DFT results

When Fe$_{3}$Pd$_{5}$ (Cmmm, #65) is calculated with DFT (r2SCAN), the maximum local magnetic moment is 3.43 Bohr magnetons, the volume magnetization μ$_{0M}$ is 1.20 T, the spin polarization ratio at the Fermi energy (absolute value) is 56 % and the FM stabilisation energy against the most favourable competing order is 25 meV per magnetic atom.
We ran r²SCAN+rVV10 on MnAl$_{2}$Si (P6$_{3}$/mmc, #194) and found that its maximum local magnetic moment is 0.76 Bohr magnetons, its volume magnetization μ$_{0M}$ is 0.00 T, its spin polarization ratio at the Fermi energy (absolute value) is 0.00 % and its FM stabilisation energy against the most favourable competing order is -10 meV per magnetic atom.
We ran DFT (r2SCAN) on Ca$_{2}$MnPt$_{2}$ (Immm, #71) and found that its maximum local magnetic moment is 4.08 Bohr magnetons, its volume magnetization μ$_{0M}$ is 0.00 T, its spin polarization ratio at the Fermi energy (absolute value) is 0.00 % and its FM stabilisation energy against the most favourable competing order is -37 meV per magnetic atom.
We ran r²SCAN+U on MgV$_{4}$O$_{10}$ (P$\bar{1}$, #2) and found that its maximum local magnetic moment is 0.67 Bohr magnetons, its volume magnetization μ$_{0M}$ is 0.00 T and its FM stabilisation energy against the most favourable competing order is -5 meV per magnetic atom.
When CoPt2 (I4/mmm) is calculated with DFT (r2SCAN), the maximum local magnetic moment is 2.26 Bohr magnetons, the volume magnetization μ$_{0M}$ is 0.76 T, the spin polarization ratio at the Fermi energy (absolute value) is 45 % and the FM stabilisation energy against the most favourable competing order is 39 meV per magnetic atom.
We ran DFT (r2SCAN) on Hf$_{4}$N$_{3}$ (R3m, #160) and found that its maximum local magnetic moment is 0.10 Bohr magnetons, its volume magnetization μ$_{0M}$ is 0.09 T and its spin polarization ratio at the Fermi energy (absolute value) is 69 %.
When GdY$_{3}$Fe$_{4}$O$_{12}$ (Pm, #6) is calculated with hybrid DFT (HSE06) (remark: the magnetic order is undecided), the maximum local magnetic moment is 6.86 Bohr magnetons, the volume magnetization μ$_{0M}$ is 0.36 T and the FM stabilisation energy against the most favourable competing order is -154 meV per magnetic atom.
When Hf$_{3}$OsCu$_{2}$ (P4/mmm, #123) is calculated with DFT (r2SCAN), the maximum local magnetic moment is 0.28 Bohr magnetons, the volume magnetization μ$_{0M}$ is 0.00 T, the spin polarization ratio at the Fermi energy (absolute value) is 0.00 % and the FM stabilisation energy against the most favourable competing order is -11.8 meV per magnetic atom.
When Co$_{5}$B$_{2}$P (I4/mcm, #140) is calculated with r²SCAN+rVV10, the maximum local magnetic moment is 1.23 Bohr magnetons, the volume magnetization μ$_{0M}$ is 0.90 T, the spin polarization ratio at the Fermi energy (absolute value) is 33 % and the FM stabilisation energy against the most favourable competing order is 7 meV per magnetic atom.
We ran DFT (r2SCAN) on ZrAu$_{2}$ (I4/mmm, #139) (remark: the magnetic order is undecided) and found that its maximum local magnetic moment is 0.18 Bohr magnetons, its volume magnetization μ$_{0M}$ is 0.06 T, its spin polarization ratio at the Fermi energy (absolute value) is 37 % and its FM stabilisation energy against the most favourable competing order is -1 meV per magnetic atom.
When europium dihydride (EuH$_{2}$) (Pnma, #62) is calculated with DFT (r2SCAN), the maximum local magnetic moment is 6.58 Bohr magnetons, the volume magnetization μ$_{0M}$ is 2.05 T and the FM stabilisation energy against the most favourable competing order is 17 meV per magnetic atom.
We ran DFT (r2SCAN) on CdPtRh2O6 (Cmmm) and found that its maximum local magnetic moment is 0.34 Bohr magnetons, its volume magnetization μ$_{0M}$ is 0.15 T, its spin polarization ratio at the Fermi energy (absolute value) is 62 % and its FM stabilisation energy against the most favourable competing order is 11 meV per magnetic atom.
We ran DFT (r2SCAN) on Y$_{5}$Re$_{2}$O$_{12}$ (C2/m, #12) (remark: the magnetic order is undecided) and found that its maximum local magnetic moment is 0.47 Bohr magnetons, its volume magnetization μ$_{0M}$ is 0.00 T and its FM stabilisation energy against the most favourable competing order is 0.0 meV per magnetic atom.
When Gd24Ga7SbO48 (Cm) is calculated with DFT (r2SCAN) (remark: the magnetic order is undecided), the maximum local magnetic moment is 6.86 Bohr magnetons, the volume magnetization μ$_{0M}$ is 0.00 T and the FM stabilisation energy against the most favourable competing order is -3 meV per magnetic atom.
We ran DFT (r2SCAN) on Co$_{5}$O$_{8}$ (C2/m, #12) (remark: the magnetic order is undecided) and found that its maximum local magnetic moment is 2.63 Bohr magnetons, its volume magnetization μ$_{0M}$ is 0.00 T, its spin polarization ratio at the Fermi energy (absolute value) is 0.00 % and its FM stabilisation energy against the most favourable competing order is -9 meV per magnetic atom.
We ran DFT (r2SCAN) on Mn$_{3}$Ni$_{2}$RhP$_{3}$ (Amm2, #38) and found that its maximum local magnetic moment is 3.61 Bohr magnetons, its volume magnetization μ$_{0M}$ is 0.00 T, its spin polarization ratio at the Fermi energy (absolute value) is 0.00 % and its FM stabilisation energy against the most favourable competing order is -20 meV per magnetic atom.
We ran r²SCAN+U on Ni16TiSi15O48 (P1) and found that its maximum local magnetic moment is 1.73 Bohr magnetons, its volume magnetization μ$_{0M}$ is 0.00 T and its FM stabilisation energy against the most favourable competing order is -1 meV per magnetic atom.
We ran r²SCAN+U+rVV10 on Mn2Ga2S5 (P-3m1) and found that its maximum local magnetic moment is 4.38 Bohr magnetons, its volume magnetization μ$_{0M}$ is 0.00 T and its FM stabilisation energy against the most favourable competing order is -30 meV per magnetic atom.
We ran DFT (r2SCAN) on Ba$_{2}$Ru$_{3}$O$_{10}$ (C2/m, #12) and found that its maximum local magnetic moment is 1.12 Bohr magnetons, its volume magnetization μ$_{0M}$ is 0.01 T and its spin polarization ratio at the Fermi energy (absolute value) is 4 %.
When YCo5 (P6/mmm) is calculated with DFT (r2SCAN), the maximum local magnetic moment is 1.86 Bohr magnetons, the volume magnetization μ$_{0M}$ is 1.12 T and the spin polarization ratio at the Fermi energy (absolute value) is 80 %. Experiment gives it an ordered moment of 1.74 μB (CaCu5 type, for Co, neutron diffraction) and a saturation magnetisation of 1.095 T (CaCu5 type).
We ran DFT (r2SCAN) on CoIr (I4$_{1}$/amd, #141) and found that its maximum local magnetic moment is 1.86 Bohr magnetons, its volume magnetization μ$_{0M}$ is 0.86 T, its spin polarization ratio at the Fermi energy (absolute value) is 27 % and its FM stabilisation energy against the most favourable competing order is 4 meV per magnetic atom.
We ran hybrid DFT (HSE06) on Pb7Ni8AlI8O48 (P1) (remark: the magnetic order is undecided) and found that its maximum local magnetic moment is 1.71 Bohr magnetons, its volume magnetization μ$_{0M}$ is 0.09 T and its FM stabilisation energy against the most favourable competing order is 0.0 meV per magnetic atom.
We ran r²SCAN+rVV10 on Ba$_{2}$Ir$_{3}$O$_{8}$ (C2/m, #12) (remark: the magnetic order is undecided) and found that its maximum local magnetic moment is 0.30 Bohr magnetons and its volume magnetization μ$_{0M}$ is 0.06 T.
We ran DFT (r2SCAN) on MnCo$_{5}$Ga$_{4}$ (C2/m, #12) and found that its maximum local magnetic moment is 3.38 Bohr magnetons, its volume magnetization μ$_{0M}$ is 0.00 T, its spin polarization ratio at the Fermi energy (absolute value) is 0.00 % and its FM stabilisation energy against the most favourable competing order is -15 meV per magnetic atom.